DFT results

When InNi<sub>2</sub>Sc in Fm-3m is calculated with TASK (remark: not checked against measurements), the combined area of the spin-up and spin-down Fermi surfaces is 33.2 Å⁻², the average Fermi velocity is 5.77 ×10⁵ m/s and the density of states at the Fermi level is 0.546 states/(eV atom).